Computed values

## SrHfO3/LaxBi1−xInO3 (x = 0.5) heterostructure on La0.5Bi0.5InO3(001)
a dielectric-dependent hybrid + SOC results
remark: this method failed a lab check: barrier for electrons
CBM of La0.5Bi0.5InO3 relative to SrHfO3: -1.469 eV

## Si(110) covered by BeTe(110)
HSE06 results
remark: this method missed its lab check
CBM of BeTe relative to Si: 0.97 eV

## Nb5Se4(110)/Ag2SiO3(001) stack
r2SCAN+rVV10 results
remark: this method failed a lab check: work of separation
work of separation: 1.51 J m⁻²

## YC2 on α-Ga2O3(0001)
r2SCAN results
areal energy density of the interface: -3.50 J m⁻²